Computed values

Formula  Method  Interfacial energy [J m-2]
Bi on CdSe(0001)  r2SCAN  0.503
Zr on InAlP2(110)  r2SCAN  -1.41
Sb on GaSb(110)  r2SCAN  0.488
NiGe on Ga2AsP(001)  r2SCAN  1.21
ZrGe2 on SiGe(110)  r2SCAN  1.17
Pd on BeTe(001)  r2SCAN  -0.501
Zn on InAlP2(001)  r2SCAN  0.425
Ru2Si on BP(110)  r2SCAN  1.52
Tl on Ge(001)  r2SCAN  0.676
Er on AlAs(110)  r2SCAN  -2.72
HfGe on Ge(110)  r2SCAN  1.13
Gd on InGaP2(001)  r2SCAN  -3.91
Na on In2AsP(001)  r2SCAN  -0.686
CoSi on InAlAs2(001)  r2SCAN  1.93
ScAs on GaAs(001)  r2SCAN  0.914
HfGe2 on Si(110)  r2SCAN  0.609
Sn on AlSb(001)  r2SCAN  0.226
NiSi on Si(001)  r2SCAN  1.37
Sn on CdTe(110)  r2SCAN  0.403
Yb on Ga2AsSb(110)  r2SCAN  -2.01
Gd on SiGe(110)  r2SCAN  -2.74
RhGe on AlP(001)  r2SCAN  1.13
NbC on Ga2AsSb(001)  r2SCAN  1.05
NiAl on InP(110)  r2SCAN  1.23
Rh on AlAs(110)  r2SCAN  -0.130
Ti on InAlAs2(001)  r2SCAN  -0.610
TiGe2 on InAlAs2(110)  r2SCAN  0.888
C49-TiSi2 on ZnTe(110)  r2SCAN  0.948
V3Si on InP(110)  r2SCAN  0.417
CoSi on Ga2AsSb(110)  r2SCAN  1.58
Hf on AlSb(110)  r2SCAN  0.352
Sc3Si5 on Si(110)  r2SCAN  0.872